1. monoclinic AlGa3Se2Te2 (space group Cm): PBE+D4 (remark: doubtful: it includes the strain energy of another functional's geometry) energy relative to the composition-weighted average of Al2TeSe and Ga2TeSe in their R3m forms -6.375 meV atom⁻¹